Simulation summary

Formula; Symmetry; Method; Largest local moment [μ_B]; Saturation magnetic polarisation J_s [T]; Modulus of the electron spin polarization P(E_F) [%]; FM stabilisation energy against the most favourable competing order [meV per magnetic atom]
rhombohedral Ir-Mn-Ga compound Ir2MnGa; No. 166; r2SCAN meta-GGA; 3.65; 0.00; 0.00; -158